DFT results

Pd3In2 [I4/mmm] by LAK -> density of states within about 0.2 eV of the Fermi level 0.321 states/eV per atom
AlInGaBAs4 [Pm] by hybrid DFT (HSE06) -> shortest distance from Ga to its first shell of neighbours 2.431 Å, longest distance from Ga to its first shell of neighbours 2.535 Å
SrCaS2 [P4/mmm], +1.5% equibiaxial strain in (001) by r2SCAN+D3(BJ) -> energy relative to the unstrained cell 4.800 meV/atom, mean in-plane stress, positive in tension 2.058 GPa
RuAl5 [P-62m] by optB88-vdW -> volume 15.1 Å³/atom
FeCo3B2 [Fmm2] by HSEsol -> theoretical band gap 0.00 eV
GaAl2N3 [P3m1] by DFT (PBEsol) (remark: without LO-TO splitting) -> top optical phonon 774 cm-1
KGaSSe [C2/m] by rVV10 -> theoretical band gap 1.01 eV
LuTaSe4 [P2/c] by revTPSS (remark: doubtful: it includes the strain energy of another functional's geometry) -> energy of formation -1.10 eV/atom
infinite-layer CaCuO2, +0.8% equibiaxial strain in (110) by DFT (r2SCAN) -> strain normal to the (110) plane -0.316 %
AgAl3P2Se2 [P-4m2] by DFT (PBEsol) -> volume 22.2 Å³/atom
Ta2VMo [Fm-3m] by BEEF-vdW -> bulk modulus 207 GPa
MgCd3O4 [P-43m] by DFT (LDA) -> volume 14.6 Å³/atom
SrLa2ZrO6 [R-3] by DFT (PBEsol) -> elastic constant C13 37.90 GPa, elastic constant C33 135.8 GPa, elastic constant C44 42.19 GPa, Poisson's ratio (Hill average) 0.272, longitudinal speed of sound in a polycrystal 5.305 km/s, transverse speed of sound in a polycrystal 2.968 km/s
Mo5Ru3 [Cmmm] by PET-OMat-S (machine-learned potential) (remark: without LO-TO splitting) -> top optical phonon 239 cm-1
MgCa3O4 [Cmmm] by DFT (r2SCAN) -> volume 12.8 Å³/atom
V4GeTe8 [F-43m] by DFT (PBEsol) -> bulk modulus 57 GPa